DFT results

According to WC, Fe substituting for Ni in CoNiSi4 in P4/mmm (1 in 4) has a DOS near EF (about ±0.4 eV) of 0.285 states/eV per atom. At the DFT (PBEsol) level, a lead atom occupying a molybdenum lattice site (Pb_Mo) (next to 4 Mo and 4 W) in W-Mo compound WMo2 in C2/m, No. 12 (25% Pb-doped) shows a DOS near EF (about ±0.4 eV) of 0.621 states/eV per atom. At the WC level, P substituting for Se in PdTeSe in P3m1 (25% P) shows a DOS near EF (about ±0.4 eV) of 0.393 states/eV per atom. At the DFT (PBEsol) level, a neutral vacant germanium site (Va_Ge) in CGe3Si4 in P-43m, No. 215 (32-atom supercell) shows a DOS near EF (about ±0.4 eV) of 0.244 states/eV per atom. According to DFT-LDA, SmO in Fm-3m (remark: doubtful) has a DOS near EF (about ±0.4 eV) of 1.809 states/eV per atom and a spin polarization around the Fermi energy of 94.56 %. At the r2SCAN meta-GGA level, TaTi3Si4 (tantalum titanium silicide) in Pmmm, No. 47 shows a DOS near EF (about ±0.4 eV) of 0.544 states/eV per atom. According to DFT-LDA, B2 CuY has a DOS near EF (about ±0.4 eV) of 0.697 states/eV per atom. At the TPSS level, a germanium atom occupying a bismuth lattice site (Ge_Bi) in CuAu-type BiNa (25% Ge-doped) shows a DOS near EF (about ±0.4 eV) of 0.336 states/eV per atom. According to DFT-LDA, hcp Al (remark: doubtful) has a DOS near EF (about ±0.4 eV) of 0.445 states/eV per atom. At the DFT (PBE) level, HfZr4Se10 in R-3m (remark: doubtful) shows a DOS near EF (about ±0.4 eV) of 0.332 states/eV per atom. At the r2SCAN meta-GGA level, neutral oxygen at an interstitial site (O_i) in Co3S4 (cobalt sulfide) in I4_1/amd, No. 141 (28-atom supercell) shows a DOS near EF (about ±0.4 eV) of 0.530 states/eV per atom. According to r2SCAN meta-GGA, L12 Au3Pt (remark: doubtful) has a DOS near EF (about ±0.4 eV) of 0.413 states/eV per atom. According to DFT (PBEsol), NiSb2 (nickel antimonide) in Pnnm, No. 58 has a DOS near EF (about ±0.4 eV) of 0.432 states/eV per atom. According to DFT-LDA, Cr3Mo3Si2 (chromium molybdenum silicide) in R32, No. 155 has a DOS near EF (about ±0.4 eV) of 0.653 states/eV per atom. According to DFT (PBE), LiInTa2N4 (lithium indium tantalum nitride) in F222, No. 22 has a DOS near EF (about ±0.4 eV) of 0.271 states/eV per atom. At the WC level, the Cu-Sn compound CuSn4 in Ccce, No. 68 shows a DOS near EF (about ±0.4 eV) of 0.429 states/eV per atom.